formula, symmetry, system, functional, result
sodium lithium scandium chloride Na2LiScCl6, "R3, no. 146", "strontium replacing sodium (site 2 of 2), 1-in-6 replacement", r²SCAN, unit-cell parameter a 6.781 angstrom; cell length c 17.74 angstrom; average distance from the dopant site to its 6 nearest neighbors 2.910 angstrom; relative change in mean atomic volume 2.278 %
thortveitite-type Sc2Ge2O7, -, "niobium replacing germanium, 1-in-6 replacement", HSE, unit-cell parameter a 6.513 angstrom; lattice parameter b 8.793 angstrom; cell length c 4.987 angstrom; average distance from the dopant site to its 4 nearest neighbors 1.914 angstrom; relative change in mean atomic volume 1.885 %